First-principles data

WC gives Cd2Hg2Se3S (space group C2) (remark: doubtful: it includes the strain energy of another functional's geometry) an energy of mixing from CdHgSe2 and CdHgS2 in the I-42d structure of 2.425 meV/atom.